First-principles data

r2SCAN molecular dynamics gives the recoil ejection of SiF from the surface of Si(100)-(2×1), with one Cl on each dimer atom, then modified (Cl replaced by F: 3.4 per nm²) (kick along the outward normal to the group SiF as a whole, which has 3 Si-Si bonds to the surface and whose Si lies 1.93 Å below the highest atom, 1.18 nm² cell at 0 K) (remark: not checked against measurements) an estimated outward kinetic energy E_k retained by SiF after ejection by a recoil of 8.091 eV of 0.09 eV and an estimated outward kinetic energy E_k retained by SiF after ejection by a recoil of 9.13 eV of 1.59 eV.